At the HSE06 level, As3ClSr5 (P6_3/mcm) shows a calculated band gap of 1.17 eV.

According to HSE06, BaPbAl4O8 (Pm) has a calculated band gap of 5.59 eV.